Computed values

PdCu2Au3In3 (P-62m) was studied in r2SCAN, where its Cu–In nearest-neighbor distance equals 2.71 Å, its Pd–In nearest-neighbor distance equals 2.71 Å and its Cu–Au nearest-neighbor distance equals 2.81 Å. Pr2CoPtO6 (P21/c) was studied in r2SCAN+U, where its Pt–O nearest-neighbor distance equals 2.03 Å, its Co–O nearest-neighbor distance equals 2.05 Å and its Pr–O nearest-neighbor distance equals 2.38 Å. Within r2SCAN+rVV10, RbKSiTeS2 (C2/m) is found to have a Si–S nearest-neighbor distance of 2.07 Å, a Si–Te nearest-neighbor distance of 2.46 Å, a K–S nearest-neighbor distance of 3.19 Å and a Rb–S nearest-neighbor distance of 3.32 Å. Within r2SCAN+U+rVV10, CrOBr (Pmmn) is found to have a Cr–O nearest-neighbor distance of 1.98 Å and a Cr–Br nearest-neighbor distance of 2.47 Å. Within r2SCAN, BiCmO2Cl2 (P4mm) is found to have a Bi–O nearest-neighbor distance of 2.29 Å, a closest curium–oxygen separation of 2.36 Å and a closest curium–chlorine separation of 3.01 Å. Na6PtF12 (P-1) was studied in r2SCAN, where its Pt–F nearest-neighbor distance equals 1.94 Å, its F–F nearest-neighbor distance equals 1.99 Å and its Na–F nearest-neighbor distance equals 2.15 Å. Within r2SCAN+rVV10, NaY(IO3)4 (Cc) is found to have an I–O nearest-neighbor distance of 1.80 Å, an Y–O nearest-neighbor distance of 2.26 Å and a Na–O nearest-neighbor distance of 2.30 Å. Within r2SCAN, Ag2AuF6 (C2/c) is found to have an Au–F nearest-neighbor distance of 1.93 Å and an Ag–F nearest-neighbor distance of 2.18 Å. Within r2SCAN+rVV10, C12H10Mn2N4O10 (P21/c) is found to have an O–H nearest-neighbor distance of 0.98 Å, a C–H nearest-neighbor distance of 1.08 Å, a C–O nearest-neighbor distance of 1.25 Å, a C–N nearest-neighbor distance of 1.33 Å and a Mn–O nearest-neighbor distance of 2.10 Å. Within r2SCAN, Sr2Pd3AgZn4 (P-4m2) is found to have a Pd–Zn nearest-neighbor distance of 2.53 Å, an Ag–Zn nearest-neighbor distance of 2.59 Å and a Sr–Zn nearest-neighbor distance of 3.37 Å. Ag2BeSiSe4 (I-4) was studied in r2SCAN, where its Be–Se nearest-neighbor distance equals 2.24 Å, its Si–Se nearest-neighbor distance equals 2.29 Å and its Ag–Se nearest-neighbor distance equals 2.65 Å. YSc6Zr (P-6m2) was studied in r2SCAN, where its Sc–Sc nearest-neighbor distance equals 3.26 Å, its Sc–Zr nearest-neighbor distance equals 3.27 Å and its Y–Sc nearest-neighbor distance equals 3.31 Å.